Simulation summary

formula & system & functional & remark & result \\
\hline
the reaction BH3* → BH2* + H* on Ir(111) precovered with 7.8 Cl per nm² & 1.03 nm² cell & harmonic transition-state theory on r2SCAN+rVV10//rev-vdW-DF2 & the same calculation in rev-vdW-DF2 missed its lab check on clean surfaces' barriers; the layer rearranges into a higher form than its reference, and a lower one may exist; the search may have missed a lower arrangement of the layer; the saddle is mainly another motion than the bond's breaking; further bonds break past the saddle & log10 of the forward rate constant in s⁻¹ at 200 °C 11.4; log10 of the forward rate constant in s⁻¹ at 300 °C 11.7; log10 of the forward rate constant in s⁻¹ at 400 °C 11.9 \\
the reaction SiHF* → SiF* + H* on Ni/Si-terminated NiSi(010) (axes b < a < c) & - & harmonic transition-state theory on optB88-vdW//rev-vdW-DF2 & the same calculation in rev-vdW-DF2 missed its lab check on barriers & log10 of the forward rate constant in s⁻¹ at 200 °C 9.9; log10 of the forward rate constant in s⁻¹ at 300 °C 10.5; log10 of the forward rate constant in s⁻¹ at 400 °C 11.0; log₁₀(k_−1/s⁻¹), reverse step, per site with θ = 1 for each reacting adsorbate, T = 300 °C 7.6 \\
cyclo[C(O)CHCH₂CHCHCHCHCH](ads) + O(ads) → cyclo[C(O)CCH₂CHCHCHCHCH](ads) + OH(ads) on Rh(100) & - & harmonic transition-state theory on rev-vdW-DF2 & this method missed its lab check on barriers & lg(kf/s⁻¹) at 200 °C, site-normalised, unit coverages 3.2; lg(kf/s⁻¹) at 300 °C, site-normalised, unit coverages 4.8; lg(kf/s⁻¹) at 400 °C, site-normalised, unit coverages 5.9; log₁₀(k_−1/s⁻¹), reverse step, per site with θ = 1 for each reacting adsorbate, T = 300 °C 8.4 \\
reaction Ru(dmbd)(CO)3* → Ru(CH3C(CH)C(CH2)CH3)(CO)3* + H* on Ru(0001) precovered with 10.1 H per nm² & 1.59 nm² cell, dmbd: 2,3-dimethylbutadiene & harmonic transition-state theory on rev-vdW-DF2 & this method missed its lab check on clean surfaces' barriers; a ligand is bound by another atom than usual; the search may have missed a lower arrangement of the layer; may be too fast, as any rise to the separated fragments isn't counted & log10 of the forward rate constant in s⁻¹ at 200 °C 7.8; log10 of the forward rate constant in s⁻¹ at 300 °C 8.8; log10 of the forward rate constant in s⁻¹ at 400 °C 9.5 \\
loss of one H atom from adsorbed (CH₃)₃CNH₂ to the Mo(110) surface, leaving (CH₃)₃CNH* and H*, at a CO precoverage of 10.7 per nm² & in-plane cell area 1.12 nm² & harmonic transition-state theory on optB88-vdW//rev-vdW-DF2 & the same calculation in rev-vdW-DF2 missed its lab check on clean surfaces' barriers; may be too fast, as any rise to the separated fragments isn't counted & log10 of the forward rate constant in s⁻¹ at 200 °C -4.1; log10 of the forward rate constant in s⁻¹ at 300 °C -1.5; log10 of the forward rate constant in s⁻¹ at 400 °C 0.3; log10(sr) at 300 °C, with sr the reactive sticking coefficient without blocking by the layer -13.2 \\